{"compound": "bare tetragonal SrTiO3(001), TiO2-ended", "system": "ordered monolayer of the sulfonic acid C4H10O3S (R-SO3H → RSO3* + H*, R = butyl, H* on a surface anion), 4.95 molecules/nm², 3 per cell", "method": "rev-vdW-DF2", "remark": "this kind of calculation missed its lab check; such changes were mostly too negative", "ΔWF upon coating (vacuum-level offset, band bending not included) [eV]": -0.19}
{"compound": "(011) twin boundary of C54 TiSi2 with an interstitial H atom", "system": "area per solute 1.13 nm², axis convention a < b < c", "method": "DFT (r2SCAN)", "remark": "not checked against measurements; the fracture surfaces are metastable; may depend strongly on the coverage", "Rice-Wang strengthening energy per solute atom (positive = strengthening, negative = embrittling), solute in its most stable site on either fracture surface [eV]": -0.73}
{"compound": "a-In–Ga–Zn–O with cation ratio In:Ga:Zn = 1:2:1", "system": "Ga atom (neighbours O at 1.81, 1.83, 1.83 and 1.89 Å; nearest metal Ga at 3.04 Å), undefected host, quenched structure no. 6", "method": "HSE06 ΔSCF on r2SCAN geometries", "remark": "not checked against measurements; a learned potential made the glass", "Ga 2p binding energy relative to the average for gallium in the defect-free film [eV]": 0.22}
{"compound": "rutile tin(IV) oxide", "space_group": "P42/mnm", "system": "hafnium interstitial, at the energy minimum of the migration path", "method": "hybrid DFT (HSE06)", "remark": "not checked against measurements", "relaxation volume of the defect with charge +4, electron chemical potential at the VBM [Å3]": 17.8, "trace of the relaxation volume tensor for q = +4, E_F at the CBM [Å3]": 53.0}
{"compound": "GaN(0001):F (3 F per 4 top Ga)", "system": "ligand transfer F* + Hhfac → hfac* + HF, which hands hfac to a top Ga atom (originally bonded to 3 N and 3 F), 1.40 nm^2 surface supercell", "method": "HSE06-D3(BJ)//r2SCAN+rVV10", "remark": "r2SCAN+rVV10 missed its lab check on barriers; a higher saddle may lie on the way; other bonds change too; the polar slab has an unscreened field", "activation energy from the adsorbed state [eV]": 0.31, "reverse barrier from the adsorbed products [eV]": 0.93, "overall barrier height with desorption, max(E_j − E_i) for state j after state i [eV]": 1.34}
{"compound": "hydroxylated anatase TiO2(001), with 4.7 terminal OH per nm²", "system": "Ga atom (in C2H6Ga; bonded to 2 C, and to 2 O of the surface) of the adsorbed product of the step O-H* + GaMe3 → O-GaMe2* + CH4, coverage 0.78 per nm²", "method": "r2SCAN ΔSCF on r2SCAN+rVV10 geometries", "remark": "not checked against measurements; the real surface's full reconstruction is left out; the product may have lower forms", "ΔBE(Ga 2p3/2) relative to Ga bonded to 3 C in GaMe3(g) [eV]": -0.91, "initial-state component of the Ga 2p3/2 core-level shift (CLS) with respect to Ga bonded to 3 C in the free GaMe3 molecule [eV]": 0.25, "final-state (screening) contribution to the Ga 2p3/2 core-level shift relative to Ga bonded to 3 C in gaseous GaMe3 [eV]": -1.16}
{"compound": "wet-chemical oxidation of the Ge-H bond in Ge(GeH3)F2-H (cluster model for Ge) with aqueous PAA (peracetic acid)", "system": "stepwise oxidation mechanism, 3 additional explicit waters, etchant concentration 1 mol/L", "method": "LC-ωPBE-D3(BJ)/SMD//B3LYP-D4", "remark": "this method missed its lab check; ωB97M-V's barriers for Ge and SiGe are far above those from measured etch rates", "ΔG‡(25 °C, largest rise from reactants or any earlier minimum) [kJ/mol]": 147.0, "log₁₀(k_TST/s⁻¹) per bond (25 °C, [etchant] = 1 M)": -13.0}
{"compound": "WF6 adsorbed on graphite(0001)", "system": "coverage 0.77 per nm², intact", "method": "r2SCAN+rVV10", "remark": "not checked against measurements", "adsorption energy E_ads (negative = exothermic) [eV]": -0.39}